DFT results

Formula; Symmetry; Case; Functional; Remark; net spin within the atom's Voronoi cell [electrons]
diamond cubic Si; Fd-3m; C interstitial defect adjacent to substitutional Sn (C_i–Sn_Si), charge +1, spin 1/2, about Cs symmetry, nucleus: Si with 4 Si at 2.33 to 2.36 Å, 3.2 Å from the atom with the most spin, mean of 2 alike; r2SCAN on HSE06 geometries; sensitive to the k-mesh; 0.037